First-principles data

1. Sr5Ga2Al3Sn in P-6m2, lead on the gallium site (Pb_Ga), 1 in 6: HSE06 hybrid DFT (remark: doubtful: it includes the strain energy of another functional's geometry) substitution energy E_sub -0.05 eV
2. Ta2VO6 in P4_2/mnm, antimony on the tantalum site (Sb_Ta), 1 in 8: r2SCAN meta-GGA (remark: not the ground state; doubtful) substitution energy E_sub 5.55 eV
3. SrLa2HfO6 in R3, sulfur on the oxygen site (S_O) (next to 1 Hf, 2 La and 1 Sr), 1 in 18: DFT (PBEsol) substitution energy E_sub 3.08 eV
4. Sr2AlNbO6 in Fm-3m, Ir substituting for Al, 1 in 4: TM (remark: doubtful: it includes the strain energy of another functional's geometry) substitution energy E_sub 6.94 eV
5. titanium monoxide (TiO) in Pm, sulfur on the oxygen site (S_O) (site 1 of 9), 1 in 18: HSE06 hybrid DFT (remark: doubtful: it includes the strain energy of another functional's geometry) substitution energy E_sub 4.82 eV
6. MnCoGe in P6_3/mmc, molybdenum on the cobalt site (Mo_Co), 1 in 12: SevenNet-0 (machine-learned potential) substitution energy E_sub 0.54 eV
7. Al6N3P2As in Pm, tin on the arsenic site (Sn_As), 1 in 4: SevenNet-0 (machine-learned potential) substitution energy E_sub 1.73 eV
8. FrAlGe in P4/nmm, Si substituting for Ge, 1 in 8: DFT (PBEsol) substitution energy E_sub 0.33 eV